a-InZnO (In:Zn = 1:2), O atom (bonded to 4 Zn; 2.62 Å from the defect) at an O vacancy holding two H (charge 0; as two H on metals; the missing O was bonded to 1 In and 3 Zn; nearest metals Zn at 1.8 Å, In at 1.8 Å, Zn at 2.2 Å, Zn at 2.7 Å and In at 3.2 Å)
functional: r2SCAN
remark: not checked against measurements; a learned potential made the glass; with the core hole its sign may differ
initial-state O 1s core-level shift (CLS) from the mean O binding energy in the defect-free film: 0.23 eV
initial-state oxygen 1s core-electron binding energy minus that of the same atom without the defect: -0.25 eV